Relaxed structures from a DFT study of SiH2Cl adsorbed on Si-terminated IrSi(011) (axes b < a < c) precovered with 7.6 Si per nm²

They can include metastable forms and reference structures, such as a clean host or a free molecule. Learned potentials proposed many of the starting structures, and made any amorphous part.

A slab (ClH2Ir48Si61), relaxed in rev-vdW-DF2 with the first 48 atoms held:
112
Lattice="13.176 0 0 -5.5698 11.9409 0 0 0 25" pbc="T T F"
Si 6.923 2.416 6
Si -0.296 2.818 6
Si 2.237 5.401 6
Si 8.194 5.803 6
Si -2.449 8.386 6
Si 3.507 8.788 6
Si 6.04 11.371 6
Si -1.179 11.774 6
Ir 0.398 0.6 6.788
Ir 4.62 2.107 6.788
Ir 8.888 3.585 6.788
Ir -0.066 5.092 6.788
Ir 4.201 6.571 6.788
Ir 8.423 8.078 6.788
Ir -0.485 9.556 6.788
Ir 3.737 11.063 6.788
Ir 6.696 0.194 7.05
Ir 10.963 1.672 7.05
Ir 2.009 3.179 7.05
Ir 6.277 4.657 7.05
Ir -2.677 6.164 7.05
Ir 1.59 7.643 7.05
Ir 5.812 9.15 7.05
Ir -3.096 10.628 7.05
Si 2.703 0.961 7.837
Si 8.66 1.364 7.837
Si 11.193 3.947 7.837
Si 3.973 4.349 7.837
Si 6.506 6.932 7.837
Si -0.713 7.334 7.837
Si 1.82 9.917 7.837
Si 7.777 10.319 7.837
Si 12.434 0.724 8.916
Si 5.215 1.126 8.916
Si 7.747 3.709 8.916
Si 0.528 4.111 8.916
Si 3.061 6.694 8.916
Si 9.018 7.096 8.916
Si -1.625 9.68 8.916
Si 4.331 10.082 8.916
Ir 10.131 0.415 9.704
Ir 1.222 1.894 9.704
Ir 5.444 3.401 9.704
Ir 9.712 4.879 9.704
Ir 0.758 6.386 9.704
Ir 5.025 7.864 9.704
Ir -3.929 9.371 9.704
Ir 0.339 10.849 9.704
Ir 7.535 1.521 9.949
Ir 3.307 0.004 10.039
Ir -1.372 2.989 10.023
Ir 2.846 4.504 9.962
Ir 7.11 5.968 10.027
Ir -1.836 7.486 9.971
Ir 2.421 8.952 10.032
Ir 6.652 10.469 9.952
Si 3.517 2.301 10.743
Si 9.528 2.644 10.696
Si -1.17 5.285 10.747
Si 4.827 5.629 10.725
Si 7.323 8.265 10.73
Si 0.145 8.613 10.742
Si 2.646 11.25 10.724
Si -4.55 11.606 10.721
Si 0.08 2.014 11.818
Si 6.02 2.492 11.825
Si 8.566 4.996 11.802
Si 1.34 5.502 11.847
Si 3.849 7.973 11.814
Si -3.337 8.44 11.816
Si -0.806 10.964 11.826
Si 5.154 11.438 11.829
Ir 6.76 0.247 12.503
Ir 5.854 9.184 12.543
Ir 2.057 3.234 12.582
Ir -2.628 6.233 12.617
Ir 8.325 2.726 12.769
Ir 3.623 5.721 12.826
Ir -3.101 10.65 12.807
Ir 7.44 11.675 12.834
Ir 4.096 1.227 12.883
Ir 10.991 1.705 12.852
Ir -0.593 4.234 12.899
Ir 6.285 4.686 12.868
Ir 7.883 7.186 12.883
Ir 1.59 7.691 12.941
Ir -1.035 8.737 12.855
Ir 3.202 10.18 12.884
Si 1.787 0.998 13.593
Si 10.263 3.962 13.561
Si 5.573 6.975 13.584
Si 9.105 0.474 13.707
Si 4.415 3.45 13.74
Si -0.314 6.468 13.736
Si 0.887 10.021 13.666
Si 8.214 9.398 13.764
Si 5.494 0.216 14.637
Si 4.521 9.118 14.64
Si 0.717 3.159 14.663
Si 9.111 6.032 14.65
Si 12.21 1.012 14.808
Si 7.559 3.973 14.768
Si 2.853 6.957 14.839
Si -2.267 9.625 14.754
Si 7.481 1.5 14.968
Si 2.77 4.43 15.02
Si 6.547 10.421 14.99
Si -2.064 7.246 15.082
H 3.31 0.27 16.713
Si -1.999 10.745 16.801
H -0.723 10.452 17.511
Cl -3.548 9.956 17.977

A slab (ClH2Ir48Si61), relaxed in rev-vdW-DF2 with the first 48 atoms held:
112
Lattice="13.176 0 0 -5.5698 11.9409 0 0 0 25" pbc="T T F"
Si 6.923 2.416 6
Si -0.296 2.818 6
Si 2.237 5.401 6
Si 8.194 5.803 6
Si -2.449 8.386 6
Si 3.507 8.788 6
Si 6.04 11.371 6
Si -1.179 11.774 6
Ir 0.398 0.6 6.788
Ir 4.62 2.107 6.788
Ir 8.888 3.585 6.788
Ir -0.066 5.092 6.788
Ir 4.201 6.571 6.788
Ir 8.423 8.078 6.788
Ir -0.485 9.556 6.788
Ir 3.737 11.063 6.788
Ir 6.696 0.194 7.05
Ir 10.963 1.672 7.05
Ir 2.009 3.179 7.05
Ir 6.277 4.657 7.05
Ir -2.677 6.164 7.05
Ir 1.59 7.643 7.05
Ir 5.812 9.15 7.05
Ir -3.096 10.628 7.05
Si 2.703 0.961 7.837
Si 8.66 1.364 7.837
Si 11.193 3.947 7.837
Si 3.973 4.349 7.837
Si 6.506 6.932 7.837
Si -0.713 7.334 7.837
Si 1.82 9.917 7.837
Si 7.777 10.319 7.837
Si 12.434 0.724 8.916
Si 5.215 1.126 8.916
Si 7.747 3.709 8.916
Si 0.528 4.111 8.916
Si 3.061 6.694 8.916
Si 9.018 7.096 8.916
Si -1.625 9.68 8.916
Si 4.331 10.082 8.916
Ir 10.131 0.415 9.704
Ir 1.222 1.894 9.704
Ir 5.444 3.401 9.704
Ir 9.712 4.879 9.704
Ir 0.758 6.386 9.704
Ir 5.025 7.864 9.704
Ir -3.929 9.371 9.704
Ir 0.339 10.849 9.704
Ir -1.838 7.491 9.948
Ir 7.537 1.516 9.969
Ir -1.383 2.981 10.032
Ir 2.848 4.499 9.951
Ir 7.11 5.974 10.039
Ir 2.431 8.959 10.024
Ir 6.649 10.474 9.961
Ir -2.263 11.938 10.027
Si 3.52 2.295 10.729
Si 9.517 2.643 10.742
Si -1.157 5.279 10.723
Si 4.823 5.635 10.721
Si 7.32 8.271 10.742
Si 0.154 8.614 10.697
Si 2.633 11.255 10.746
Si -4.547 11.599 10.726
Si 0.045 2.001 11.813
Si 6.036 2.468 11.816
Si 8.567 4.992 11.826
Si 1.351 5.466 11.829
Si 3.882 7.982 11.817
Si -3.353 8.461 11.825
Si -0.808 10.964 11.802
Si 5.144 11.471 11.846
Ir 2.051 3.212 12.54
Ir -2.613 6.215 12.502
Ir 6.745 0.261 12.613
Ir 5.86 9.202 12.578
Ir 6.271 4.678 12.807
Ir 3.637 5.705 12.835
Ir -1.048 8.696 12.772
Ir 7.426 11.691 12.827
Ir 4.079 1.212 12.881
Ir 10.962 1.718 12.941
Ir 8.338 2.766 12.856
Ir -0.601 4.207 12.883
Ir 7.898 7.195 12.882
Ir 1.616 7.673 12.853
Ir 3.209 10.201 12.897
Ir -3.09 10.655 12.868
Si 1.77 1.003 13.585
Si 5.59 6.967 13.595
Si 0.89 9.932 13.563
Si 9.058 0.494 13.735
Si 10.261 4.048 13.665
Si -0.268 6.442 13.708
Si 8.217 9.417 13.74
Si 4.41 3.425 13.762
Si 5.309 0.058 14.648
Si 0.718 3.143 14.639
Si 9.295 6.184 14.636
Si 4.52 9.125 14.66
Si 12.221 0.986 14.841
Si 7.107 3.655 14.753
Si 2.835 6.981 14.81
Si -1.818 9.942 14.771
Si 2.743 4.447 14.988
Si -1.894 7.468 14.965
Si 6.57 10.397 15.016
Si 7.309 1.274 15.079
H 7.127 6.237 16.718
Si 7.382 4.769 16.802
H 8.659 4.464 17.506
Cl 5.833 3.985 17.979

A slab (ClH2Ir48Si61), relaxed in rev-vdW-DF2 with the first 48 atoms held:
112
Lattice="13.176 0 0 -5.5698 11.9409 0 0 0 25" pbc="T T F"
Si 6.923 2.416 6
Si -0.296 2.818 6
Si 2.237 5.401 6
Si 8.194 5.803 6
Si -2.449 8.386 6
Si 3.507 8.788 6
Si 6.04 11.371 6
Si -1.179 11.774 6
Ir 0.398 0.6 6.788
Ir 4.62 2.107 6.788
Ir 8.888 3.585 6.788
Ir -0.066 5.092 6.788
Ir 4.201 6.571 6.788
Ir 8.423 8.078 6.788
Ir -0.485 9.556 6.788
Ir 3.737 11.063 6.788
Ir 6.696 0.194 7.05
Ir 10.963 1.672 7.05
Ir 2.009 3.179 7.05
Ir 6.277 4.657 7.05
Ir -2.677 6.164 7.05
Ir 1.59 7.643 7.05
Ir 5.812 9.15 7.05
Ir -3.096 10.628 7.05
Si 2.703 0.961 7.837
Si 8.66 1.364 7.837
Si 11.193 3.947 7.837
Si 3.973 4.349 7.837
Si 6.506 6.932 7.837
Si -0.713 7.334 7.837
Si 1.82 9.917 7.837
Si 7.777 10.319 7.837
Si 12.434 0.724 8.916
Si 5.215 1.126 8.916
Si 7.747 3.709 8.916
Si 0.528 4.111 8.916
Si 3.061 6.694 8.916
Si 9.018 7.096 8.916
Si -1.625 9.68 8.916
Si 4.331 10.082 8.916
Ir 10.131 0.415 9.704
Ir 1.222 1.894 9.704
Ir 5.444 3.401 9.704
Ir 9.712 4.879 9.704
Ir 0.758 6.386 9.704
Ir 5.025 7.864 9.704
Ir -3.929 9.371 9.704
Ir 0.339 10.849 9.704
Ir -1.848 7.476 9.938
Ir 3.311 0.008 10.036
Ir 7.534 1.516 9.968
Ir -1.377 2.985 10.028
Ir 2.851 4.509 9.961
Ir 7.112 5.97 10.03
Ir 2.414 8.953 10.034
Ir 6.653 10.474 9.958
Si 3.52 2.308 10.721
Si 9.522 2.643 10.722
Si -1.165 5.287 10.728
Si 4.833 5.631 10.732
Si 7.332 8.268 10.736
Si 2.64 11.247 10.738
Si -4.54 11.601 10.722
Si 0.118 8.609 10.763
Si 0.071 2.006 11.808
Si 6.037 2.509 11.832
Si 8.566 5.004 11.813
Si 1.349 5.493 11.834
Si 3.872 7.984 11.814
Si -3.306 8.473 11.835
Si -0.794 10.979 11.803
Si 5.156 11.457 11.834
Ir 6.757 0.246 12.59
Ir 2.064 3.231 12.559
Ir -2.603 6.229 12.578
Ir 5.876 9.197 12.558
Ir 8.317 2.735 12.812
Ir 3.633 5.731 12.83
Ir 7.437 11.694 12.823
Ir 4.102 1.253 12.859
Ir 10.983 1.717 12.884
Ir -0.586 4.206 12.86
Ir 6.298 4.711 12.892
Ir 7.915 7.208 12.889
Ir 1.606 7.684 12.919
Ir -1.031 8.732 12.929
Ir 3.234 10.195 12.901
Ir -3.067 10.694 12.86
Si 1.777 1.02 13.583
Si 10.277 3.988 13.582
Si 5.593 6.99 13.594
Si 0.937 9.98 13.573
Si 9.102 0.489 13.734
Si 4.416 3.47 13.733
Si 8.249 9.437 13.74
Si -0.252 6.406 13.763
Si 5.438 0.296 14.646
Si 0.714 3.16 14.647
Si 9.207 6.123 14.653
Si 4.553 9.126 14.661
Si -1.691 10.187 14.723
Si 12.228 1.014 14.822
Si 7.57 4 14.801
Si 2.849 6.965 14.845
Si 2.758 4.438 15.004
Si -1.916 7.381 14.998
Si 6.586 10.424 14.997
Si 7.505 1.503 15.079
Si -2.464 10.298 16.923
Cl 2.513 0.351 17.172
H -3.669 9.456 17.162
H -1.396 10.007 17.924

A slab (ClH2Ir48Si61), relaxed in rev-vdW-DF2 with the first 48 atoms held:
112
Lattice="13.176 0 0 -5.5698 11.9409 0 0 0 25" pbc="T T F"
Si 6.923 2.416 6
Si -0.296 2.818 6
Si 2.237 5.401 6
Si 8.194 5.803 6
Si -2.449 8.386 6
Si 3.507 8.788 6
Si 6.04 11.371 6
Si -1.179 11.774 6
Ir 0.398 0.6 6.788
Ir 4.62 2.107 6.788
Ir 8.888 3.585 6.788
Ir -0.066 5.092 6.788
Ir 4.201 6.571 6.788
Ir 8.423 8.078 6.788
Ir -0.485 9.556 6.788
Ir 3.737 11.063 6.788
Ir 6.696 0.194 7.05
Ir 10.963 1.672 7.05
Ir 2.009 3.179 7.05
Ir 6.277 4.657 7.05
Ir -2.677 6.164 7.05
Ir 1.59 7.643 7.05
Ir 5.812 9.15 7.05
Ir -3.096 10.628 7.05
Si 2.703 0.961 7.837
Si 8.66 1.364 7.837
Si 11.193 3.947 7.837
Si 3.973 4.349 7.837
Si 6.506 6.932 7.837
Si -0.713 7.334 7.837
Si 1.82 9.917 7.837
Si 7.777 10.319 7.837
Si 12.434 0.724 8.916
Si 5.215 1.126 8.916
Si 7.747 3.709 8.916
Si 0.528 4.111 8.916
Si 3.061 6.694 8.916
Si 9.018 7.096 8.916
Si -1.625 9.68 8.916
Si 4.331 10.082 8.916
Ir 10.131 0.415 9.704
Ir 1.222 1.894 9.704
Ir 5.444 3.401 9.704
Ir 9.712 4.879 9.704
Ir 0.758 6.386 9.704
Ir 5.025 7.864 9.704
Ir -3.929 9.371 9.704
Ir 0.339 10.849 9.704
Ir 7.535 1.521 9.942
Ir 3.306 0.003 10.04
Ir -1.372 2.989 10.024
Ir 2.846 4.504 9.96
Ir 7.11 5.969 10.028
Ir -1.835 7.488 9.97
Ir 2.42 8.95 10.031
Ir 6.651 10.469 9.953
Si 3.518 2.3 10.743
Si 9.526 2.643 10.695
Si -1.169 5.285 10.742
Si 4.825 5.63 10.725
Si 7.322 8.266 10.732
Si 0.144 8.613 10.747
Si 2.648 11.248 10.72
Si -4.55 11.604 10.725
Si 0.079 2.008 11.818
Si 6.019 2.491 11.824
Si 8.561 4.992 11.8
Si 1.341 5.501 11.846
Si 3.849 7.974 11.814
Si -3.337 8.443 11.816
Si -0.806 10.961 11.828
Si 5.153 11.433 11.828
Ir 6.763 0.249 12.485
Ir 2.057 3.233 12.575
Ir -2.631 6.229 12.603
Ir 5.853 9.184 12.55
Ir 10.988 1.701 12.848
Ir 8.323 2.726 12.769
Ir 3.622 5.722 12.826
Ir -3.1 10.656 12.81
Ir 7.441 11.674 12.841
Ir 4.095 1.226 12.887
Ir -0.596 4.228 12.89
Ir 6.281 4.684 12.866
Ir 7.883 7.185 12.883
Ir 1.587 7.69 12.94
Ir -1.038 8.737 12.862
Ir 3.196 10.177 12.884
Si 1.786 1.001 13.601
Si 10.263 3.959 13.559
Si 5.572 6.973 13.585
Si 9.102 0.471 13.702
Si 4.41 3.449 13.739
Si -0.312 6.46 13.732
Si 0.881 10.025 13.678
Si 8.219 9.395 13.773
Si 5.503 0.204 14.619
Si 9.106 6.01 14.643
Si 4.508 9.114 14.643
Si 0.717 3.158 14.656
Si 12.201 1.016 14.809
Si 7.544 3.966 14.771
Si 2.842 6.958 14.841
Si -2.308 9.599 14.756
Si 7.478 1.494 14.96
Si 2.764 4.432 15.015
Si 6.535 10.42 14.984
Si -2.071 7.224 15.057
Si -1.916 10.482 16.899
H 3.673 0.028 17.02
Cl -0.119 9.7 17.603
H -2.983 9.935 17.794

A slab (ClH2Ir48Si61), relaxed in rev-vdW-DF2 with the first 48 atoms held:
112
Lattice="13.176 0 0 -5.5698 11.9409 0 0 0 25" pbc="T T F"
Si 6.923 2.416 6
Si -0.296 2.818 6
Si 2.237 5.401 6
Si 8.194 5.803 6
Si -2.449 8.386 6
Si 3.507 8.788 6
Si 6.04 11.371 6
Si -1.179 11.774 6
Ir 0.398 0.6 6.788
Ir 4.62 2.107 6.788
Ir 8.888 3.585 6.788
Ir -0.066 5.092 6.788
Ir 4.201 6.571 6.788
Ir 8.423 8.078 6.788
Ir -0.485 9.556 6.788
Ir 3.737 11.063 6.788
Ir 6.696 0.194 7.05
Ir 10.963 1.672 7.05
Ir 2.009 3.179 7.05
Ir 6.277 4.657 7.05
Ir -2.677 6.164 7.05
Ir 1.59 7.643 7.05
Ir 5.812 9.15 7.05
Ir -3.096 10.628 7.05
Si 2.703 0.961 7.837
Si 8.66 1.364 7.837
Si 11.193 3.947 7.837
Si 3.973 4.349 7.837
Si 6.506 6.932 7.837
Si -0.713 7.334 7.837
Si 1.82 9.917 7.837
Si 7.777 10.319 7.837
Si 12.434 0.724 8.916
Si 5.215 1.126 8.916
Si 7.747 3.709 8.916
Si 0.528 4.111 8.916
Si 3.061 6.694 8.916
Si 9.018 7.096 8.916
Si -1.625 9.68 8.916
Si 4.331 10.082 8.916
Ir 10.131 0.415 9.704
Ir 1.222 1.894 9.704
Ir 5.444 3.401 9.704
Ir 9.712 4.879 9.704
Ir 0.758 6.386 9.704
Ir 5.025 7.864 9.704
Ir -3.929 9.371 9.704
Ir 0.339 10.849 9.704
Ir -1.848 7.476 9.937
Ir 3.311 0.008 10.036
Ir 7.534 1.516 9.968
Ir -1.377 2.984 10.028
Ir 2.851 4.509 9.961
Ir 7.112 5.97 10.03
Ir 2.414 8.953 10.034
Ir 6.653 10.474 9.958
Si 3.52 2.308 10.721
Si 9.521 2.643 10.723
Si -1.165 5.287 10.727
Si 4.833 5.631 10.732
Si 7.332 8.268 10.736
Si 2.639 11.247 10.738
Si -4.54 11.601 10.723
Si 0.117 8.609 10.764
Si 0.07 2.005 11.808
Si 6.037 2.509 11.832
Si 8.565 5.003 11.813
Si 1.349 5.492 11.834
Si 3.871 7.983 11.814
Si -3.306 8.473 11.835
Si -0.795 10.979 11.803
Si 5.155 11.457 11.834
Ir 6.756 0.246 12.592
Ir 2.063 3.231 12.557
Ir -2.603 6.228 12.576
Ir 5.875 9.197 12.558
Ir 8.316 2.735 12.813
Ir 3.632 5.731 12.831
Ir 7.435 11.694 12.823
Ir 4.101 1.253 12.858
Ir 10.981 1.716 12.886
Ir -0.588 4.205 12.858
Ir 6.297 4.71 12.893
Ir 7.914 7.207 12.889
Ir 1.605 7.683 12.918
Ir -1.032 8.732 12.931
Ir 3.234 10.194 12.9
Ir -3.067 10.694 12.858
Si 1.776 1.02 13.583
Si 10.277 3.988 13.581
Si 5.592 6.99 13.594
Si 0.936 9.979 13.572
Si 9.101 0.489 13.735
Si 4.414 3.469 13.732
Si 8.249 9.437 13.739
Si -0.253 6.404 13.763
Si 5.436 0.299 14.647
Si 0.714 3.158 14.645
Si 9.206 6.121 14.652
Si 4.553 9.125 14.661
Si -1.688 10.194 14.723
Si 12.226 1.013 14.823
Si 7.569 3.999 14.802
Si 2.848 6.965 14.846
Si 2.756 4.437 15.002
Si -1.917 7.379 14.994
Si 6.585 10.422 14.996
Si 7.504 1.503 15.081
Si -2.478 10.285 16.917
H -3.679 9.433 17.14
Cl 2.481 0.332 17.172
H -1.417 9.997 17.926
